Q: What does PBEsol give for VCr2CoRh4 (space group I4/mmm) (at 6 GPa) (remark: doubtful)?
A: The mean atomic volume is 12 Å^3/atom.

Task: estimate the HSE06 result for Ag1 Ba1 Cu2 (space group No. 166).
Answer: mean atomic volume 24 Å^3/atom